Simulation summary

## Mg3Sc2Fe (space group P4/mmm)
MACE-MPA-0 (machine-learned potential) results
formation energy: -0.10 eV per atom